## α-cristobalite SiO2(101) with 4.9 single silanols per nm², C atom (in a molecule with no bond to the surface; bonded to 2 H, O and C; one of 3 alike) of intact adsorbed (3-aminopropyl)triethoxysilane, coverage 0.61 per nm²
PBEsol ΔSCF on r2SCAN+rVV10 geometries results
remark: not checked against measurements
core-level C 1s binding-energy shift (relative to C bonded to 2 H, O and C in gaseous APTES): 0.34 eV